Calculations on CsNa2Bi (space group Pmmn) (at 1.5 GPa) with r²SCAN (remark: doubtful: the result may have an error that comes from the set-up or the analysis) yield a lowest ω_opt(Γ) (< 0 if imaginary) of 33.65 cm-1.

With r²SCAN, we obtain for orthorhombic Cu2GeSe3 a lowest ω_opt(Γ) (< 0 if imaginary) of 53.02 cm-1, an isotropic average of the lattice thermal conductivity tensor at 300 K of 5.541 W/m-K and an average lattice thermal conductivity of the isotopically pure crystal at 300 K of 5.597 W/m-K. As measured, Cu2GeSe3 (Imm2) has a thermal conductivity of 2.4 W/(m K) (polycrystal, 298 K).

With PET-OMat-S (machine-learned potential), we obtain for MgCd2InPd6Si2 (space group No. 160) an E_form of -0.51 eV per atom.

With r²SCAN, we obtain for SrMgHfPt2 (space group No. 119) a ρ_ab (phonon-limited, 300 K) of 27.57 uOhm cm, a phonon resistivity ρ_ph parallel to c at T = 300 K of 41.39 uOhm cm, an electron-phonon coupling parameter of 0.326 and an average distance an electron travels between collisions at 300 K of 6.375 nm.

Calculations on ordered GaP0.8Sb0.2 (space group No. 8) with MACE-MPA-0 (machine-learned potential) (remark: without LO-TO splitting) yield a maximum zone-center phonon frequency (no LO-TO splitting) of 353 cm-1.

With r²SCAN, we obtain for RbBiSe2 (space group R-3m) an E_form of -0.91 eV per atom.

Calculations on CdZnSeTe (space group No. 24) with r²SCAN yield a unit cell dimension a of 6.142 Å, a lattice parameter b of 6.157 Å, a length of lattice vector c of 12.09 Å, a crystal density of 5.586 g/cm^3 and a mean NN distance of 2.574 Å.

Calculations on LaCuAl3 (space group No. 107) with GGA-PBEsol yield a lowest ω_opt(Γ) (< 0 if imaginary) of 107.0 cm-1.